Computed values

optB88-vdW//r²SCAN+rVV10 predicts that an inhibitor layer of methanesulfonic acid (bound by MeSO3H + OH* → CH3SO3* + H2O) on non-crystalline Al₂O₃ with 7.2 surface OH groups per square nanometer (A = 1.11 nm² per cell) (remark: r2SCAN+rVV10 missed its lab check on layers' densities and losses; one patch of a glass that a learned potential made; the slab has a lower form) has a coverage-dependent reaction energy per added molecule (0 to 0.9 molecules per nm²) of -1.31 eV, a coverage-dependent reaction energy per added molecule (0.9 to 1.8 molecules per nm²) of -1.28 eV, a coverage-dependent reaction energy per added molecule (1.8 to 2.7 molecules per nm²) of -0.76 eV, a coverage-dependent reaction energy per added molecule (2.7 to 3.6 molecules per nm²) of -0.71 eV and a coverage-dependent reaction energy per added molecule (3.6 to 4.5 molecules per nm²) of 0.17 eV.